{"formula": "monoclinic MoN", "sg": "#12", "xc": "r²SCAN+D3(BJ)", "shortest interatomic distance involving Mo [Å]": 2.077}